Simulation summary

Formula & Symmetry & Case & Theory & Remark & Result \\
\hline
wurtzite-structure GaN with 4.17% of its cation sites occupied by B & - & (0001) epitaxial film, -3% biaxial strain, alloy modeled by one Ga$_{46}$B$_{2}$N$_{48}$ SQS & LDA & the same calculation in r2SCAN+rVV10 missed its lab check & optical permittivity perpendicular to c 5.43; optical permittivity along c 5.89 \\
Si & - & H$_{\mathrm{i}}$-Sb$_{\mathrm{Si}}$ associate, charge 0, C3v symmetry, local vibrational mode: the highest of 2, mainly a stretch of Si-H & PBEsol at r²SCAN's lattice & - & harmonic wavenumber (64-site cell, one k-point) 1546 cm-1 \\
gaseous CaH2⁻ & - & doublet, anion of: calcium dihydride & ωB97X-D3(BJ) & - & Hirshfeld charge on the Ca atom -0.24 e; Hirshfeld charge on each H atom -0.38 e; Hirshfeld spin population on the Ca atom 0.95; Hirshfeld spin population on each H atom 0.03 \\
reaction 5/6 NbSi2(s) + Nb(CH3)3Cl2(g) → 11/6 NbC(s) + 7/6 SiC(s) + 1/2 SiCl4(g) + 9/2 H2(g) & - & - & optB88-vdW//rev-vdW-DF2 & this method missed its lab check, putting depositions too far uphill & electronic reaction energy -1.41 eV; reaction free energy with each gas at 1 bar (200 °C) -4.04 eV; reaction free energy with each gas at 1 bar (300 °C) -4.41 eV; reaction free energy with each gas at 1 bar (400 °C) -4.79 eV \\
Al(CH$_{3}$)$_{2}$Cl$_{2}$(ads) + Ti(CH$_{3}$)Cl$_{2}$(ads) → Ti(CH$_{3}$)$_{2}$Cl$_{2}$(ads) + Al(CH$_{3}$)Cl$_{2}$(ads) on Al-terminated γ-TiAl(110) & - & - & optB88-vdW//rev-vdW-DF2 & the same calculation in rev-vdW-DF2 missed its lab check; only an estimate, as no saddle converged & activation barrier from the separately adsorbed reactants 0.79 eV \\
uncovered W(110) vs. NH$_{2}$/NH-terminated amorphous Si$_{3}$N$_{4}$ (4.3 and 4.3 per nm² respectively) & - & initial uptake of Mo(CO)6 after the inhibitor 1,3-dimethylimidazol-2-ylidene (100 Pa; a full layer wherever it stays), at 10 Pa precursor & transition-state theory on rev-vdW-DF2//r²SCAN+rVV10 (no better than guessing on published processes) & this method missed its lab check on sticking probabilities; first steps on ideal surfaces, not a film's selectivity; one patch of a glass that a learned potential made; the slab has a lower form; this approach missed its lab check on selectivity; uptake on W(110) is rough & log10 of the uptake rate on W(110) over that on Si3N4 (150 °C) 11.8; log10 of the uptake rate on W(110) over that on Si3N4 (250 °C) 9.5; log10 of the uptake rate on W(110) over that on Si3N4 (350 °C) 8.0 \\
interstitial O$_{2}$ molecule in In$_{2}$O$_{3}$ (amorphous) & - & site beside a cavity, triplet O$_{2}$ when q = 0, no metal–O bond at either end, n-type limit with E$_{F}$ at the CBM, vs. O$_{2}$ gas & r2SCAN & a learned potential made the glass; not checked against measurements, and a related check on crystals missed; without dispersion; one site in one model; in a larger cell the conduction band may take its electrons & formation energy (charge -1) 0.30 eV; formation energy (charge -2) 0.67 eV \\
gaseous SiF2BrI & - & name: bromodifluoroiodosilane & CCSD(T)//ωB97X-D3(BJ) & - & vertical ionization energy 10.44 eV; adiabatic ionization energy 10.20 eV \\
SiO$_{2}$ on (110)-oriented Si & - & Si atom (bonded to 4 Si at 2.33 to 2.38 Å; 3.8 Å from the defect's centre; 8.5 Å into the Si from the interface) at a Si vacancy (charge -1; spin moment 1 μB; 6.7 Å into the Si from the interface) in a stack & PBEsol ΔSCF on HSE06 geometries & atoms' shifts narrowly missed their lab check; one small model of the interface; the mean of any spin-split line; the frozen core made Si's shifts 12% too large in test molecules & core-level Si 2p binding-energy shift (relative to the same atom without the defect) -0.39 eV \\
otherwise H-passivated Si(110) surface & - & reaction SnH3* → SnH* + H2(g) (elimination from an adsorbed fragment; the group's H leaves with one of its own H atoms) at two bonded surface atoms (Ge-SnH3 and Ge-H), 1.25 nm² surface cell & rev-vdW-DF2//r²SCAN+rVV10 & not checked against measurements; the surface rearranged as it relaxed & reaction energy (to the separated products) 0.31 eV; reaction energy (to the adsorbed products, before desorption) 0.26 eV; desorption energy of the gaseous product 0.05 eV \\
the aqueous oxidation of the Ge-H bond of GeH2(GeH3)-H (a cluster model of germanium) by H2O2 & - & 3 further explicit waters, etchant at 1 mol/L, one-step oxidation & PBE0-D3(BJ)/SMD//B3LYP-D4 & this method missed its lab check; B3LYP-D4 and ωB97M-V disagree, so the saddle may be misplaced; ωB97M-V's barriers for Ge and SiGe are far above those from measured etch rates & Gibbs energy barrier at 25 °C (largest rise from the reactants or any minimum reached first) 131.0 kJ/mol; log10 of the Eyring rate per bond in s⁻¹ (25 °C, 1 mol/L of etchant) -10.2 \\
isolated system of one neutral ruthenium atom and one neutral tellurium atom & - & classical trajectories on the repulsive branch of the lowest potential curve found, at the stated c.m. energy & scalar-relativistic r²SCAN & not checked against measurements & momentum-transfer cross section (at 100 eV) 5.38 Å²; momentum-transfer cross section (at 300 eV) 3.49 Å²; momentum-transfer cross section (at 1000 eV) 1.94 Å²; momentum-transfer cross section (at 3000 eV) 1.06 Å² \\
reaction of GeCl$_{4}$ with HI to form GeCl$_{3}$I and HCl in the gas phase & - & - & ωB97M-V//ωB97X-D3(BJ) & - & Eckart tunneling factor at the highest transition state (100 °C) 1.3; Eckart tunneling factor at the highest transition state (200 °C) 1.2; Eckart tunneling factor at the highest transition state (300 °C) 1.1; Eckart tunneling factor at the highest transition state (400 °C) 1.1 \\
amorphous In-Zn oxide (In:Zn = 2:1) & - & O atom (of a hydroxyl; neighbours Zn at 2.00 Å (which has 4 O), In at 2.18 Å (6 O), In at 2.26 Å (6 O); H at 1.011 Å; 1.01 Å from the defect) at interstitial H (charge +1; as a hydroxyl; nearest metals Zn at 2.3 Å, In at 2.6 Å, In at 2.7 Å, In at 2.8 Å and In at 2.8 Å) & r2SCAN & such values missed their lab check; a learned potential made the glass & quadrupole coupling C_Q of ¹⁷O -3.51 MHz; field-gradient asymmetry η 0.62 \\
aqueous cleavage of the Si-Si bond of SiH2(OH)-SiH2BH3⁻ (a cluster model of boron-doped silicon) by HF2⁻ & - & microsolvated by 3 extra waters, 1 mol/L etchant, associative route & ωB97M-V/SMD//B3LYP-D4 & this method missed its lab check; no saddle was found, so a constrained structure stands in for it; continuum solvation is poor at so high a charge & electronic energy of the first transition state relative to the separated reactants (Si-F forms) 7.7 kJ/mol \\
amorphous SiO$_{2}$ surface carrying 4.1 × 10¹⁴ OH/cm² & - & band of the N-C stretch of CH3 bonded to N (mixed with the N-C stretch of CH2 bonded to C and N; skeletal bend at Hf bonded to three N and O; the highest in wavenumber of 3 such; one mode per cell) at the reacting site after the step O-H* + Hf(NEtMe)4 → O-Hf(NEtMe)3* + HNEtMe, cell area 1.5 nm² & r²SCAN+rVV10 & one small patch, and a learned potential made the glass; the product may have lower forms & mean length of the stretching bonds 1.446 Å; Cartesian force constant between the bond's two atoms (along the bond) 21.0 eV/Å²; share of the named motion in the band 25 % \\
decomposition of surface-bound CH$_{3}$CH(CH)OH to surface-bound CH$_{3}$C(CH)OH and hydrogen adatom on Rh(111) & - & - & harmonic transition-state theory on r²SCAN+rVV10//rev-vdW-DF2 & the same calculation in rev-vdW-DF2 missed its lab check on barriers; the slab's lower magnetic state isn't used & log10 of the forward rate constant in s⁻¹ (200 °C) 9.4; log10 of the forward rate constant in s⁻¹ (300 °C) 10.1; log10 of the forward rate constant in s⁻¹ (400 °C) 10.6; log10 of the backward rate constant in s⁻¹ (300 °C, per site at unit coverages) 5.3 \\
amorphous Si$_{3}$N$_{4}$ with 4.3×10¹⁴ cm⁻² NH$_{2}$ and 4.3×10¹⁴ cm⁻² NH & - & reaction [C2H3O2]* + Mo(PhEt)2 → [C2H3O2]Mo(PhEt)* + PhEt (Mo(PhEt)2 = bis(ethylbenzene)molybdenum) at a full inhibitor layer of acetic acid (bound by AcOH + NH2* → C2H3O2* + NH3; 4.3 per nm²), less one molecule per cell,, 1.16 nm² supercell & optB88-vdW//r²SCAN+rVV10 & not checked against measurements; from a constrained structure, not a true saddle; its edge-sharing tetrahedra may be unusually reactive; one patch of a glass that a learned potential made; the constraint may raise the top; the slab has a lower form & transition-state energy (relative to the separated reactants) 0.42 eV; activation barrier (from the adsorbed state) 1.76 eV \\
substitutional Si on the Al site of the Σ9(221)[1-10] symmetric tilt grain boundary in CsCl-type RuAl & - & boundary loaded with 3.75 solute atoms per nm² & PBEsol + Landauer transport & the same calculation in r2SCAN missed its lab check on pure metals' clean boundaries; may not be converged & specific resistance added to the clean boundary's 0.012 fΩ m²; specific resistance 0.831 fΩ m²; mean electron reflection probability 53.4 %; Landauer conductance per area 0.6427 ×10¹⁵ S/m² \\
reactant complex of the gas-phase oxygen transfer RhCl(PF3) + N2O → RhOCl(PF3) + N2 & - & triplet multiplicity & ωB97X-D3(BJ) & - & N-O distance (bond that the reaction breaks) 1.17 Å; N-O Mayer bond order (bond that the reaction breaks) 1.81; Rh-O distance (bond that the reaction forms) 4.35 Å; Rh-O Mayer bond order (bond that the reaction forms) 0.00 \\
gaseous NiCp & - & name: (cyclopentadienyl)nickel & ωB97M-V//ωB97X-D3(BJ) & - & change in the cation's energy on relaxing from the neutral's geometry -0.03 eV \\
ZnO (zinc oxide) & - & O$_{\mathrm{i}}$, charge 0, atom: O with 1 O at 1.47 Å and 2 Zn at 1.94 Å, part of the defect & PBEsol ΔSCF on r²SCAN geometries & such values missed their lab check & core-level O 1s binding-energy shift (relative to the perfect crystal) 1.20 eV \\
CH$_{3}$C adlayer on the N-terminated ε-TaN(10-11) surface & - & surface cell area 1.12 nm² & r²SCAN+rVV10//rev-vdW-DF2 & not checked against measurements; the surface itself rearranges; a forced packing, past saturation & mean formation energy per adsorbate (11.6 per nm², against CH4(g) and H2(g)) 2.75 eV \\
perovskite SrTiO3 with 1 Zr for Ti in 4 formula units & - & (001) film clamped to the lattice of LaNiO3, space group P4 & r²SCAN+rVV10 & not checked against measurements; for one orientation of the dopants & strain energy relative to the stress-free cell 121.5 meV per formula unit; mean in-plane stress (positive if tensile) -10.5 GPa; imposed biaxial strain (positive if tensile) -3.72 % \\
one F atom replacing one O atom in amorphous In-Ga-Zn oxide (In:Ga:Zn atomic ratio 4:2:3) & - & O site originally coordinated by three Zn at 1.92, 1.99 and 2.00 Å and one In at 2.17 Å & DD-PBE0 & a learned potential made the glass; not checked against measurements; one site in one model; includes a lasting rearrangement of the glass & transition level below conduction band (+1/-1) -0.25 eV \\
gas-phase dissociative ionization e⁻ + ZrCl(OMe) → ZrCl + OCH3⁺ (rearranged) + 2 e⁻ & - & - & CCSD(T)//ωB97X-D3(BJ) & not checked against measurements; a ground state's spin is unsure & thermochemical threshold energy at 0 K 12.59 eV \\
a free-standing (101) film of 6 cation layers cut from tetragonal (P42/nmc) HfO2 & - & indexed on a 3.6 × 3.6 × 5.2 Å cell, with 2 H2O taken up on each face per 45 Å² cell & r²SCAN+rVV10 & not checked against measurements; sensitive to the arrangement of H & mean cation Bader charge in cation layer 1 (counted from the face with the higher vacuum level) 2.66 e; mean cation Bader charge in cation layer 2 (counted from the face with the higher vacuum level) 2.67 e; mean cation Bader charge in cation layer 3 (counted from the face with the higher vacuum level) 2.67 e; mean cation Bader charge in cation layer 4 (counted from the face with the higher vacuum level) 2.67 e; mean cation Bader charge in cation layer 5 (counted from the face with the higher vacuum level) 2.67 e; mean cation Bader charge in cation layer 6 (counted from the face with the higher vacuum level) 2.66 e \\
TiC & Fm-3m & slip by 1/2[110] on (001) & r2SCAN & not checked against measurements & unstable stacking fault energy (relaxed only along the normal) 3177 mJ/m²; fraction of the slip at the energy's maximum (relaxed only along the normal) 0.5; greatest restoring stress (relaxed only along the normal) 31.22 GPa \\
oxygen atom at a regular site near the amorphous SiO$_{2}$/amorphous InGaZnO$_{4}$ interface & - & 0.8 Å into the amorphous InGaZnO4 from interface 1, total charge +1, reaction: O-H → H on another O, sought towards the channel's middle & r²SCAN + transition-state theory with a kT/h prefactor & one path at one site in one model; may include a change elsewhere in the stack; not checked against measurements & log10 of the zero-point-corrected forward rate per second (at 125 °C) -1.7; log10 of the zero-point-corrected forward rate per second (at 400 °C) 4.5; log10 of the zero-point-corrected reverse rate per second (at 125 °C) 4.9; log10 of the zero-point-corrected reverse rate per second (at 400 °C) 8.4 \\
non-crystalline Al$_{2}$O$_{3}$ with 7.2 F atoms per square nanometre & - & reaction Al* + 3 F* + PMe3(g) → Al vacancy + AlF3(PMe3)(g) at a top Al atom (originally bonded to 2 O and 2 F), 1.11 nm² surface cell & rev-vdW-DF2//r²SCAN+rVV10 & not checked against measurements; one patch of a glass that a learned potential made; the surface is metastable, as it has a lower form & overall reaction energy per atom removed 1.26 eV \\
non-crystalline TiO$_{2}$ with 4.1 surface OH groups per square nanometer & - & butanal adsorbed, 1.46 nm² supercell & transition-state theory on optB88-vdW//r²SCAN+rVV10 & not checked against measurements; one patch of a glass that a learned potential made & Arrhenius activation energy of molecular desorption (250 °C) 1.12 eV; log10 of the rate constant of molecular desorption in s⁻¹ (150 °C) 4.4; log10 of the rate constant of molecular desorption in s⁻¹ (250 °C) 7.0; log10 of the rate constant of molecular desorption in s⁻¹ (350 °C) 8.7; log10 of the rate constant of molecular desorption in s⁻¹ (450 °C) 9.9 \\
cleavage of the Si–O bond by aqueous NH$_{2}$O⁻ in the Si(OSiH$_{3}$)$_{2}$(OH)-OSiH$_{3}$ cluster model of SiO$_{2}$ & - & microsolvated by 3 extra waters, 1 mol/L etchant, associative route & r²SCAN-D4/SMD//B3LYP-D4 & this method missed its lab check & Gibbs energy of the reactant complex relative to the separated reactants (25 °C) -27.5 kJ/mol; Gibbs energy of the first transition state relative to the separated reactants (Si-O forms and 2 H transfers, 25 °C) 27.1 kJ/mol; Gibbs energy of the first intermediate relative to the separated reactants (adduct, 25 °C) -7.4 kJ/mol; Gibbs energy of the second transition state relative to the separated reactants (Si-O forms, 25 °C) 37.3 kJ/mol; Gibbs energy of the second intermediate relative to the separated reactants (adduct, 25 °C) 23.6 kJ/mol; Gibbs energy of the third transition state relative to the separated reactants (Si-O breaks and H transfer, 25 °C) 24.3 kJ/mol \\